Calculated properties

DFT (r2SCAN) gives Ti substituting for Ni at the Σ5 (310)[001] symmetric tilt grain boundary in CsCl-type NiAl (one solute atom per 0.78 nm²) (remark: not checked against measurements) a segregation energy from a substitutional site in bulk NiAl (negative if bound) (most stable site) of -1.66 eV.